According to HSE06, the point defect Se_i⁰ in In3SbSe2 (No. 139) (30 atoms per supercell, pure elements as reference) (remark: doubtful: it includes the strain energy of another functional's geometry) has a defect formation enthalpy ΔHf of 1.38 eV.

At the PBEsol+DMFT level, the point defect Hf_In in indium vanadate-V (1 in every 4 substituted) shows a max. long-lived d moment (PM state) of 0.957 μB and a largest equal-time local magnetic moment of any d shell of 1.606 μB.

At the r²SCAN+rVV10 level, the point defect v_Pt⁰ (next to 6 Se) in ordered SnPtS0.5Se3.5 (No. 1) (36 atoms per supercell, pure elements as reference) shows a defect formation enthalpy ΔHf of 3.42 eV.

According to MACE-MPA-0 (machine-learned potential), Li5SbO5 (No. 12) has a formation enthalpy of -2.00 eV/atom.

According to r²SCAN, the point defect N_O (site 3 of 4) in ordered Sn0.25Ge0.75O2 (No. 10) (1 in every 32 substituted) has a lattice constant a of 4.495 angstrom, a length of lattice vector b of 2.963 angstrom, a unit-cell parameter c of 9.029 angstrom, a mean distance between the dopant and its 3 nearest neighbours of 1.941 angstrom and a per-atom volume change ΔV/V0 of 0.491 %.

According to r²SCAN, CSi2Ge (No. 31) has a mass density of 3.802 g cm⁻³, a mean distance to the closest neighbouring atom of 1.955 angstrom, a lattice constant a of 3.455 angstrom, a length of lattice vector b of 5.026 angstrom, a unit-cell parameter c of 7.085 angstrom and an average distance from Si to the nearest atom of 1.951 angstrom.

At the optB88-vdW level, Mg2Pd2In3 (No. 12) (remark: doubtful: it includes the strain energy of another functional's geometry) shows a formation enthalpy of -0.38 eV/atom.

At the HISS+SOC level, the BaMgAuGa2 (100) surface (No. 44) (8.9 Å slab) shows a density of states within about 0.2 eV of the Fermi energy of 0.599 states/eV per atom.